Calculated properties

Ca3NF3 in Pm-3m by PET-MAD-S 1.6 (machine-learned potential) → min. optical phonon freq. at Γ (imag. as negative) 144.9 cm⁻¹, Tr(κL)/3 at 300 K 13.49 W/m·K, κl,avg (300 K, no isotope scattering) 13.61 W/m·K
AuGeAs2 in C2/m, +3% biaxial strain in the (100) plane, other dimensions held by MACE-MPA-0 (machine-learned potential) → min. optical phonon freq. at Γ (imag. as negative) 48.96 cm⁻¹
Co2PtNi intermetallic in I4/mmm by r2SCAN → min. optical phonon freq. at Γ (imag. as negative) 137.0 cm⁻¹
CaLaRu2Sn2 intermetallic in P4mm, +4.5% biaxial strain in the (001) plane by MACE-MPA-0 (machine-learned potential) → min. optical phonon freq. at Γ (imag. as negative) 62.53 cm⁻¹
ZrWB4 (zirconium tungsten boride) in Immm by PBEsol → min. optical phonon freq. at Γ (imag. as negative) 149.1 cm⁻¹
ordered Ga0.5In0.5As in R-3m by PBEsol → min. optical phonon freq. at Γ (imag. as negative) 79.58 cm⁻¹, basal-plane ρe-ph at 300 K 30.10 micro-ohm cm, ρph(300 K) along c 29.48 micro-ohm cm, electron-phonon mass enhancement parameter λ 1.434, mean free path of electrons at 300 K 3.023 nm
Nb8Ni3Ru in C2/m, -2% biaxial strain in the (001) plane by PET-OMAD-S (machine-learned potential) → min. optical phonon freq. at Γ (imag. as negative) 47.34 cm⁻¹
KNaGe2H6 in Pm by r2SCAN → min. optical phonon freq. at Γ (imag. as negative) 67.13 cm⁻¹, ε∞ (isotropic average) 3.666, directionally averaged long-wavelength refractive index 1.915
Cu4TiTe4 in I-42m, at 2 GPa by r2SCAN → min. optical phonon freq. at Γ (imag. as negative) 62.42 cm⁻¹, ε∞ (isotropic average) 12.23, directionally averaged long-wavelength refractive index 3.497
Sn2SiC in P3m1, +1% uniaxial strain along [0001] by r2SCAN → min. optical phonon freq. at Γ (imag. as negative) 62.16 cm⁻¹
Sc2O3 in P63/mmc, on the lattice of In2O3 by HSE06 (remark: doubtful: two programs disagree under PBEsol) → min. optical phonon freq. at Γ (imag. as negative) 57.34 cm⁻¹
VZrSnSe6 (vanadium zirconium tin selenide) in R3 by r2SCAN+rVV10 → min. optical phonon freq. at Γ (imag. as negative) 52.85 cm⁻¹
ordered Ba0.75Sr0.25C2 in C2, +5.4% shear strain between [100] and [010] by PBEsol → min. optical phonon freq. at Γ (imag. as negative) 42.39 cm⁻¹
Ba2Sr3Pd intermetallic in Immm, -2.4% biaxial strain in the (001) plane by PET-OMAD-S (machine-learned potential) → min. optical phonon freq. at Γ (imag. as negative) 26.44 cm⁻¹
CsCdSb in P63/mmc by PBEsol → min. optical phonon freq. at Γ (imag. as negative) 30.20 cm⁻¹
Mg5Be3S6Se2 in P3m1 by HSE06 → min. optical phonon freq. at Γ (imag. as negative) 28.64 cm⁻¹